DFT results

Task: estimate the r²SCAN result for trigonal Cs3NdSb2O6 (P-3m1) (remark: 4f levels left out).
Answer: theoretical band gap E_g 3.29 eV

Q: What does optB86b-vdW give for orthorhombic copper silicide CuSi2 (Cmce)?
A: The crystal density is 4.53 g/cm3, the formation energy ΔE_cp relative to the most competing phases is 214 meV per atom and the N(E_F) is 0.30 per eV per atom.

Q: What does HSE06 give for tetragonal sodium copper indium telluride NaCuIn2Te4 (I-4)?
A: The theoretical E_g (direct) is 1.27 eV.

Task: estimate the r2SCAN+rVV10 result for an orthorhombic CsXeF5(112) slab (Pnma).
Answer: specific surface energy 0.26 J/m^2

Task: estimate the GGA-PBEsol result for monoclinic CuAsP (P2_1/c).
Answer: elastic shear modulus 48 GPa and E 122 GPa

Q: What does r²SCAN give for a trigonal LiSiC(0001) slab (P-3m1)?
A: The specific surface energy is 0.25 J/m^2.

Q: What does r²SCAN give for tetragonal aluminum zirconium oxide Al4Zr3O12 (P4/nbm)?
A: The elastic shear modulus is 86 GPa and the E is 223 GPa.

Task: estimate the r²SCAN result for Mg2AgB3 (R-3m).
Answer: net magnetic moment μ 0.00 μB per atom

Task: estimate the r²SCAN result for cubic CsBaHfNbO6 (F-43m).
Answer: cell volume per atom 14.3 Å^3/atom

Task: estimate the Boltzmann equation in PET-MAD, on a structure that the potential relaxed and DFT didn't result for monoclinic magnesium tin oxide Mg2Sn3O8 (C2/m) (temperature: 300).
Answer: coherence fraction κ_C/κ_L at 300 K (MLIP, BTE) 3.00 %, four-phonon scattering fraction for heat-carrying phonons at 300 K (BTE, MLIP) 3.0 %, MLIP-BTE mean free path Λ_50 at 50% thermal conductivity accumulation at 300 K 75.8 nm, a-axis lattice thermal conductivity at 300 K (BTE, machine-learned potential) 7.32 W/mK, phononic thermal conductivity κ_ph parallel to the crystallographic b axis at 300 K from the BTE with a machine learning potential (MLP) 14.06 W/mK and c-axis phonon thermal conductivity κ_ph at T = 300 K (Boltzmann transport equation, MLFF) 16.11 W/mK

Task: estimate the DD-r2SCANH with spin-orbit coupling result for cubic lanthanum actinium aluminum oxide LaAcAl2O6 (Fm-3m).
Answer: offset of the lowest direct gap above the band gap computed with DD-r²SCANH 0.00 eV

Q: What does r²SCAN give for a trigonal scandium tin oxide Sc6Sn2O(02-21) slab (P-3m1)?
A: The specific surface energy is 1.12 J/m^2.

Q: What does Boltzmann equation in PET-MAD, on a structure that the potential relaxed and DFT didn't give for cubic lithium orthotantalate (I-43m) (temperature: 300)?
A: The coherence fraction κ_C/κ_L at 300 K (MLIP, BTE) is 16.88 %, the four-phonon scattering fraction for heat-carrying phonons at 300 K (BTE, MLIP) is 3.6 %, the MLIP-BTE mean free path Λ_50 at 50% thermal conductivity accumulation at 300 K is 36.5 nm, the a-axis lattice thermal conductivity at 300 K (BTE, machine-learned potential) is 4.06 W/mK, the phononic thermal conductivity κ_ph parallel to the crystallographic b axis at 300 K from the BTE with a machine learning potential (MLP) is 4.06 W/mK and the c-axis phonon thermal conductivity κ_ph at T = 300 K (Boltzmann transport equation, MLFF) is 4.06 W/mK.

Q: What does HSE06 give for tetragonal HgGaAlSiAs4 (P-42_1m)?
A: The theoretical band gap E_g is 1.47 eV.

Q: What does HSE06 with spin-orbit coupling where it matters, at 300 K give for orthorhombic Cd2Zn3InGa4As5S5 (Pmm2)?
A: The HSE06 hole DOS mass is 0.54 m₀.

Q: What does r2SCAN+rVV10 give for a tetragonal CdIn2SiAs4(110) slab (I-42m)?
A: The specific surface energy is 0.74 J/m^2.